Calculated properties

Task: estimate the SOGGA result for Cd5ZnSe4Te2 (P3m1) (remark: without LO-TO splitting).
Answer: top optical phonon 218 cm-1